Computed values

When SnSi5C6 in P3m1 is calculated with PET-MAD-S 1.6 (machine-learned potential), the K_0 is 197 GPa.